First-principles data

Formula; Method; Remark; Result
Ru/Co(0001) (single adatom, 3% biaxial tensile strain); RPBE; -; "distance to the nearest Co atom (at the easiest hop's saddle) 2.32 Å; height above the clean surface's outermost atom (at the easiest hop's saddle) 1.78 Å; Bader charge (at the easiest hop's saddle) -0.16 e; magnitude of its Hirshfeld spin moment (at the easiest hop's saddle) 2.07 μB"
one Ru atom adsorbed on two Co monolayers grown pseudomorphically on Cu(111); GGA-PBEsol; the added element's arrangement is assumed; "distance to the nearest Co atom (at the easiest hop's saddle) 2.26 Å; height above the clean surface's outermost atom (at the easiest hop's saddle) 1.71 Å; Bader charge (at the easiest hop's saddle) -0.12 e; magnitude of its Hirshfeld spin moment (at the easiest hop's saddle) 1.87 μB"
single Mo adatom on one pseudomorphic layer of Co grown on Ru(0001); GGA-PBEsol; "the adatom is metastable, as it's lower once it enters or rearranges the surface; it's partly embedded in the top layer; the added element's arrangement is assumed"; "distance to the nearest Co atom (at its lowest site) 2.19 Å; height above the clean surface's outermost atom (at its lowest site) 0.95 Å; Bader charge (at its lowest site) 0.45 e; magnitude of its Hirshfeld spin moment (at its lowest site) 0.33 μB"